amorphous In-Ga-Zn oxide (In:Ga:Zn = 1:4:1), O atom (neighbours Ga at 1.84 Å (which has 4 O), Ga at 1.87 Å (4 O), Zn at 2.00 Å (4 O), In at 2.34 Å (5 O)), defect-free, quenched sample 5 | LAK ΔSCF on r2SCAN geometries (remark: not checked against measurements; a learned potential made the glass) | XPS chemical shift ΔEb of the O 1s level relative to its mean in the defect-free film: 0.92 eV
HfO2/SiO2 on Si(001), O atom (bonded to 1 Si at 1.56 Å and 1 Hf at 2.00 Å with an angle of 126°; 4.0 Å from the defect's centre; 0.1 Å into the amorphous HfO2 from the SiO2/HfO2 interface nearest the channel's upper face) at an O vacancy (charge 0; 3.5 Å into the amorphous HfO2 from the SiO2/HfO2 interface nearest the channel's upper face) in a stack | PBEsol ΔSCF on HSE06 geometries (remark: atoms' shifts narrowly missed their lab check; one small model of the interface; includes this model's interface dipole) | ΔEB(O 1s) relative to the average inside the defect-free amorphous SiO2 on the upper channel surface: -1.56 eV | initial-state part of the O 1s shift relative to the mean line inside the amorphous SiO2 on the channel's upper face without the defect: -1.09 eV | final-state effect on the O 1s core-level shift relative to the mean O 1s line of pristine amorphous SiO2 on the channel's upper face: -0.47 eV
monoclinic zirconium(IV) oxide, Ga-Ge pair (Ga(Zr)–Ge(Zr)), charge -1, atom: O with 1 Ge at 1.88 Å and 2 Zr at 2.20 to 2.22 Å, 1.9 Å from the defect | PBEsol ΔSCF on r2SCAN geometries (remark: such values missed their lab check) | O 1s core-level shift relative to the same site in the perfect crystal: -0.27 eV | O 1s core-level binding energy shift relative to the average over O sites in the perfect crystal: -0.05 eV
tetragonal SrTiO3 in I4/mcm, Tc on Ti's site, charge +3, atom: O with 1 Tc at 1.86 Å, 1 Ti at 2.16 Å and 4 Sr at 2.75 to 2.90 Å, 1.9 Å from the defect | PBEsol ΔSCF on r2SCAN geometries (remark: such values missed their lab check; less sure, as charge may have moved towards the hole) | O 1s core-level shift relative to the same site in the perfect crystal: 0.60 eV | O 1s core-level binding energy shift relative to the average over O sites in the perfect crystal: 0.61 eV
In-Ga-Zn oxide (amorphous, 4:1:1 metal atomic ratio), O atom (neighbours Ga at 1.85 Å (which has 4 O), Zn at 1.92 Å (5 O), In at 2.17 Å (6 O)), no defects, quench #6 | r2SCAN ΔSCF (remark: not checked against measurements; a learned potential made the glass) | XPS chemical shift ΔEb of the O 1s level relative to its mean in the defect-free film: 0.36 eV
monoclinic hafnium(IV) oxide in P21/c, C-Nb pair (C(O)–Nb(Hf)), charge +3, on the O site with 3 Hf at 2.04 to 2.14 Å, atom: O with 1 C at 1.50 Å, 1 Nb at 2.12 Å and 2 Hf at 2.33 to 2.51 Å, 1.5 Å from the defect | r2SCAN ΔSCF (remark: such values missed their lab check) | O 1s core-level shift relative to the same site in the perfect crystal: 2.30 eV | O 1s core-level binding energy shift relative to the average over O sites in the perfect crystal: 2.06 eV | initial-state O 1s binding-energy shift with respect to the corresponding site in the pristine crystal: 2.48 eV | core-hole screening component of the oxygen 1s XPS chemical shift vs. the same crystallographic site in the defect-free crystal: -0.18 eV
amorphous Al2O3 with 7.2 OH groups/nm², O atom (bonded to C, and to Al of the surface; accepting an H bond from O) of intact adsorbed 2,2,6,6-tetramethyl-3,5-heptanedione (enol), coverage = 0.45/nm2 | r2SCAN ΔSCF on r2SCAN+rVV10 geometries (remark: not checked against measurements; one small patch, and a learned potential made the glass; the surface is metastable, as it has a lower form) | core-level O 1s binding-energy shift (relative to O bonded to C in gaseous Hthd): 0.60 eV | initial-state part of the O 1s shift (relative to O bonded to C in gaseous Hthd): 1.29 eV | final-state (screening) part of the O 1s shift (relative to O bonded to C in gaseous Hthd): -0.69 eV
non-crystalline Ga-Zn oxide of metal composition Ga:Zn = 1:5, O atom (neighbours Zn at 1.84 Å (which has 4 O), Zn at 1.88 Å (4 O), Zn at 1.89 Å (4 O); 3.08 Å from the defect) at an O vacancy holding two H (charge 0; as two H on metals; the missing O was bonded to 4 Zn; nearest metals Zn at 2.0 Å, Zn at 2.1 Å, Zn at 2.4 Å, Zn at 2.8 Å and Zn at 2.9 Å) | HSE06 ΔSCF on r2SCAN geometries (remark: not checked against measurements; a learned potential made the glass; includes a lasting rearrangement of the glass) | XPS chemical shift ΔEb of the O 1s level relative to its mean in the defect-free film: -0.91 eV
amorphous In2O3, O atom (of a hydroxyl; neighbours In at 2.19 Å (which has 6 O), In at 2.32 Å (6 O), In at 2.43 Å (7 O); H at 0.976 Å; 0.98 Å from the defect) at interstitial H (charge +1; as a hydroxyl; nearest metals In at 2.4 Å, In at 2.7 Å, In at 2.7 Å, In at 2.8 Å and In at 2.8 Å) | LAK ΔSCF on r2SCAN geometries (remark: a learned potential made the glass; without the cell's charged background, about 0.2 eV higher per unit of positive charge) | XPS chemical shift ΔEb of the O 1s level relative to its mean in the defect-free film: 1.54 eV
monoclinic HfO2(001) slab supported on non-crystalline SiO2, O atom (bonded to 4 Hf at 2.14 to 2.31 Å; 2.3 Å from the defect's centre; 5.2 Å into the monoclinic HfO2 from the interface) at an O vacancy (charge +1; spin moment 1 μB; 5.9 Å into the monoclinic HfO2 from the interface) in a stack | r2SCAN ΔSCF on HSE06 geometries (remark: atoms' shifts narrowly missed their lab check; one small model of the interface; the mean of any spin-split line) | O 1s BE shift vs. the mean BE inside defect-free m-HfO2: 0.71 eV
amorphous In-Ga-Zn oxide (In:Ga:Zn = 5:1:6), O atom (of a hydroxyl; neighbours In at 2.19 Å (which has 5 O), In at 2.19 Å (6 O), In at 2.25 Å (5 O); H at 0.969 Å; 0.97 Å from the defect) at interstitial H (charge +1; as a hydroxyl; nearest metals In at 2.5 Å, In at 2.6 Å, In at 2.7 Å, Ga at 2.7 Å and Zn at 3.0 Å) | HSE06 ΔSCF on r2SCAN geometries (remark: a learned potential made the glass; without the cell's charged background, about 0.2 eV higher per unit of positive charge) | XPS chemical shift ΔEb of the O 1s level relative to its mean in the defect-free film: 2.12 eV
non-crystalline In-Zn oxide of metal composition In:Zn = 1:3, O atom (neighbours Zn at 1.89 Å (which has 3 O), Zn at 1.95 Å (4 O), Zn at 1.97 Å (5 O), In at 2.14 Å (5 O); 2.17 Å from the defect) at an O vacancy (charge 0; the missing O was bonded to 1 In and 3 Zn; nearest metals In at 1.7 Å, Zn at 1.8 Å, Zn at 2.1 Å, Zn at 2.5 Å and In at 3.3 Å) | r2SCAN ΔSCF (remark: not checked against measurements; a learned potential made the glass; it may ionize in a larger cell) | XPS chemical shift ΔEb of the O 1s level relative to its mean in the defect-free film: 0.04 eV
HfZrO4 (hafnium zirconate) in Pc, Ta-vacancy pair (Ta(Hf)–V(Zr)), polar orthorhombic phase, Hf and Zr in alternate (001) planes, charge -3, atom: O with 1 Ta at 1.83 Å and 1 Hf at 2.09 Å, 1.8 Å from the defect | r2SCAN ΔSCF (remark: such values missed their lab check) | O 1s core-level shift relative to the same site in the perfect crystal: -0.39 eV | O 1s core-level binding energy shift relative to the average over O sites in the perfect crystal: -0.61 eV | initial-state O 1s binding-energy shift with respect to the corresponding site in the pristine crystal: -0.21 eV | core-hole screening component of the oxygen 1s XPS chemical shift vs. the same crystallographic site in the defect-free crystal: -0.18 eV
In-Ga-Zn oxide (amorphous, 3:2:1 metal atomic ratio), O atom (neighbours Ga at 1.95 Å (which has 4 O), Zn at 2.09 Å (5 O), In at 2.20 Å (5 O), In at 2.23 Å (6 O); 2.53 Å from the defect) at an O vacancy holding one H (charge +1; as H on metal; the missing O was bonded to 1 In, 1 Ga and 1 Zn; nearest metals Ga at 1.8 Å, In at 2.1 Å, Zn at 2.3 Å, Ga at 3.1 Å and In at 3.7 Å) | HSE06 ΔSCF on r2SCAN geometries (remark: not checked against measurements; a learned potential made the glass; without the cell's charged background, about 0.2 eV higher per unit of positive charge) | XPS chemical shift ΔEb of the O 1s level relative to its mean in the defect-free film: 0.25 eV
amorphous SiO2 after drying, with 1.4 free OH/nm² and exposed, strained Si centers, O atom (in CH3O; bonded to C, and to Si of the surface) of reacted SiPh(OMe)3 (split into C8H11O2Si (on O) and CH3O (on Si)), coverage = 0.69/nm2 | HSE06 ΔSCF on r2SCAN+rVV10 geometries (remark: not checked against measurements; one small patch, and a learned potential made the glass; the surface is metastable, as it has a lower form; other products may be lower) | core-level O 1s binding-energy shift (relative to O bonded to C and Si in gaseous SiPh(OMe)3): -0.36 eV
amorphous Al2O3 with an amorphous ZrO2 overlayer, O atom (bonded to 1 Al at 1.76 Å and 2 Zr at 2.04 to 2.24 Å; 2.0 Å from the defect's centre; 0.6 Å into the amorphous Al2O3 from the interface) at an O vacancy (charge +2; 2.0 Å into the amorphous Al2O3 from the interface) in a stack | HSE06 ΔSCF (remark: atoms' shifts narrowly missed their lab check; one small model of the interface; includes a wider rearrangement of the stack; includes this model's interface dipole) | O 1s CLS vs. mean BE inside defect-free a-ZrO2: 0.53 eV
hydroxylated hexagonal La2O3(0001), with 10.0 OH per nm², surface O atom (bonded to H and 2 La, and to Zr of the adsorbate; level with the adsorbate-free surface's top heavy atom) beside the adsorbed product of the step O-H* + O-Zr(NMe2)3* → (O)2Zr(NMe2)2* + HNMe2 (earlier: Zr(NMe2)4 binds at O-H and loses NMe2 as HNMe2), coverage 0.83 per nm² | r2SCAN ΔSCF on r2SCAN+rVV10 geometries (remark: its lab check passed, but had no case like this; one of several forms of this termination; the surface is metastable, as it has a lower form; the substrate's O line converged slowly; the product may have lower forms; a little less sure, as it converged slowly) | O 1s binding energy shift relative to the substrate peak: 2.69 eV | core-hole screening contribution to the O 1s BE shift relative to the substrate signal: 1.30 eV
amorphous SiO2 with an amorphous Al2O3 overlayer, O atom (bonded to 1 H at 0.97 Å, 1 Si at 1.68 Å and 1 Al at 2.01 Å; bonded to the added H; 0.5 Å into the amorphous SiO2 from the interface) at an O vacancy with added 2 H (charge +4; 1.4 Å into the amorphous Al2O3 from the interface) in a stack | r2SCAN ΔSCF on HSE06 geometries (remark: atoms' shifts narrowly missed their lab check; one small model of the interface; includes a wider rearrangement of the stack; an unsure alignment; the passivant doesn't stay bonded at the defect; includes this model's interface dipole) | O 1s CLS vs. mean BE inside defect-free a-Al2O3: 4.14 eV
amorphous InGaZn4O7 with an amorphous HfO2 overlayer, O atom (bonded to 1 Ga at 1.97 Å, 2 Zn at 1.98 to 2.06 Å and 1 In at 2.14 Å; 2.6 Å from the defect's centre; 3.5 Å into the amorphous InGaZn4O7 from the interface) at an O vacancy (charge 0; 2.7 Å into the amorphous InGaZn4O7 from the interface) in a stack | HSE06 ΔSCF (remark: atoms' shifts narrowly missed their lab check; one small model of the interface) | O 1s CLS vs. mean BE inside defect-free a-InGaZn4O7: 0.07 eV
Hf0.5Zr0.5O2/SiO2/Si(001), O atom (bonded to 3 Zr at 2.07 to 2.38 Å and 1 Hf at 2.15 Å; 2.4 Å from the defect's centre; 2.7 Å into the amorphous Hf0.5Zr0.5O2 from the SiO2/Hf0.5Zr0.5O2 interface nearest the channel's lower face) at an O vacancy (charge 0; 0.9 Å into the amorphous Hf0.5Zr0.5O2 from the SiO2/Hf0.5Zr0.5O2 interface nearest the channel's lower face) in a stack | PBEsol ΔSCF on HSE06 geometries (remark: atoms' shifts narrowly missed their lab check; one small model of the interface; without the defect, a final state kept from drawing electrons into an empty level; a final state kept from drawing electrons into an empty level) | O 1s chemical shift relative to the same atom in the absence of the defect: 0.15 eV | initial-state contribution to the O 1s core-level shift relative to the same atom without the defect: 0.21 eV | final-state (screening) contribution to the O 1s binding energy shift relative to the same atom in the defect-free structure: -0.06 eV
amorphous In-Ga oxide (In:Ga = 3:1), O atom (neighbours Ga at 1.86 Å (which has 5 O), Ga at 1.87 Å (5 O), In at 2.18 Å (5 O); 3.97 Å from the defect) at interstitial H (charge -1; as H on metal; nearest metals In at 1.8 Å, In at 1.9 Å, Ga at 2.8 Å, In at 3.1 Å and In at 3.4 Å) | r2SCAN ΔSCF (remark: not checked against measurements; a learned potential made the glass; usually not the lowest form at this charge; without the cell's charged background, about 0.2 eV higher per unit of positive charge) | XPS chemical shift ΔEb of the O 1s level relative to its mean in the defect-free film: 0.25 eV
pristine InP (110) facet, O atom (bonded to Ru, and to P of the surface; one of 2 alike) of intact adsorbed RuO4, coverage = 0.68/nm2 | HSE06 ΔSCF on r2SCAN+rVV10 geometries (remark: not checked against measurements; partly dissociated, with a bond stretched by over 18%; at best metastable, as a reacted form is lower) | O 1s binding energy minus that of O bonded to Ru in gaseous RuO4: -4.45 eV
amorphous Al2O3 film on a β-Ga2O3(-201) substrate, O atom (bonded to 3 Ga at 1.86 to 1.95 Å; 2.5 Å from the defect's centre; 6.0 Å into the β-Ga2O3 from the other interface) at an O vacancy (charge 0; 6.0 Å into the β-Ga2O3 from the interface) in a stack | PBEsol ΔSCF on HSE06 geometries (remark: atoms' shifts narrowly missed their lab check; one small model of the interface; the glass has partly ordered) | O 1s XPS binding-energy shift relative to the mean peak position in defect-free β-Ga2O3: 0.08 eV | initial-state part of the O 1s shift (relative to the mean line inside the β-Ga2O3 without the defect): 0.15 eV | final-state (screening) part of the O 1s shift (relative to the mean line inside the β-Ga2O3 without the defect): -0.07 eV
amorphous-Al2O3/bixbyite-In2O3(001) stack, O atom (bonded to 1 Mg at 2.10 Å and 3 In at 2.10 to 2.23 Å; bonded to the added Mg; 2.4 Å into the bixbyite In2O3 from the interface) at Mg on In's site with added H (charge 0; 3.8 Å into the bixbyite In2O3 from the interface) in a stack | HSE06 ΔSCF (remark: atoms' shifts narrowly missed their lab check; one small model of the interface) | O 1s chemical shift relative to the same atom in the absence of the defect: -0.30 eV